DFT results

MACE-MPA-0 (machine-learned potential) gives TiAuAl2 (P4/mmm) a K_0 of 133 GPa.

PBEsol gives NaKTa2S4 (P-3m1) a K_0 of 84 GPa.

PBEsol predicts that RbNaLiAs (R3m) has a K_0 of 16 GPa.

PBEsol gives Co7In (Fm-3m) a K_0 of 196 GPa.

SevenNet-l3i5 (machine-learned potential) predicts that ScGa3N3As (P3m1) has a K_0 of 102 GPa.

rVV10 predicts that NaSnGaF6 (P3) has a K_0 of 28 GPa.

PET-OMAD-S (machine-learned potential) gives MgSc2In (Fm-3m) a K_0 of 59 GPa.

SevenNet-l3i5 (machine-learned potential) gives AlB2P2Sb (P3m1) a K_0 of 85 GPa.

AM05 gives CsNO2 (Imm2) (remark: doubtful: the cell is unstable against strain in DFT) a K_0 of 18 GPa.

MACE-MPA-0 (machine-learned potential) predicts that Cs3BS3 (P6_3/m) has a K_0 of 5 GPa.

MACE-MPA-0 (machine-learned potential) predicts that ScNi5Al4 (P4/mmm) has a K_0 of 149 GPa.

r2SCAN predicts that V2MnIr2Ru (I4mm) (remark: doubtful: it relaxed to a cell whose proportions differ from the given one's by over 8%) has a K_0 of 239 GPa.

PBEsol gives CsK2As (Fm-3m) a K_0 of 16 GPa.

PBEsol gives InGa5AlP7 (R3m) a K_0 of 82 GPa.

PBEsol gives marcasite FeTe2 (Pnnm) (at 3 GPa) a K_0 of 125 GPa.

PBEsol predicts that Mg4NiZn3 (P4/mmm) has a K_0 of 63 GPa.